DFT results

At the an optimally tuned hybrid (PBE-based) level, ZnBe2N2 (R3m) shows a tuned share of exact exchange at short range of 26.4 % and a spread of the Wannier function that it's tuned on of 1.22 Å². According to an optimally tuned hybrid (PBE-based), RbBeSbF6 (No. 4) has a tuned share of exact exchange at short range of 47.6 % and a spread of the Wannier function that it's tuned on of 4.83 Å². At the an optimally tuned hybrid (PBE-based) level, RbAgSe (No. 129) shows a tuned share of exact exchange at short range of 30.6 % and a spread of the Wannier function that it's tuned on of 2.71 Å². At the an optimally tuned hybrid (PBE-based) level, NaBaSb (P-62m) shows a tuned share of exact exchange at short range of 28.0 % and a spread of the Wannier function that it's tuned on of 4.43 Å². According to an optimally tuned hybrid (PBE-based), Be2H(NH2)Br2 (No. 5) has a tuned share of exact exchange at short range of 47.9 % and a spread of the Wannier function that it's tuned on of 1.66 Å². At the an optimally tuned hybrid (PBE-based) level, rubidium stannate (No. 63) shows a tuned share of exact exchange at short range of 26.0 % and a spread of the Wannier function that it's tuned on of 1.17 Å². According to an optimally tuned hybrid (PBE-based), MgBe2As2 (No. 164) has a tuned share of exact exchange at short range of 28.6 % and a spread of the Wannier function that it's tuned on of 2.91 Å². At the an optimally tuned hybrid (PBE-based) level, Li2ZnSiO4 (Pmn21) shows a tuned share of exact exchange at short range of 34.6 % and a spread of the Wannier function that it's tuned on of 0.94 Å². At the an optimally tuned hybrid (PBE-based) level, β-lithium gallate shows a tuned share of exact exchange at short range of 30.4 % and a spread of the Wannier function that it's tuned on of 0.95 Å². At the an optimally tuned hybrid (PBE-based) level, matlockite-type barium fluoroiodide (No. 129) shows a tuned share of exact exchange at short range of 46.9 % and a spread of the Wannier function that it's tuned on of 3.25 Å². According to an optimally tuned hybrid (PBE-based), KY2CuS4 (No. 63) has a tuned share of exact exchange at short range of 33.8 % and a spread of the Wannier function that it's tuned on of 2.20 Å². According to an optimally tuned hybrid (PBE-based), LuAP (LuAP) has a tuned share of exact exchange at short range of 31.5 % and a spread of the Wannier function that it's tuned on of 1.06 Å².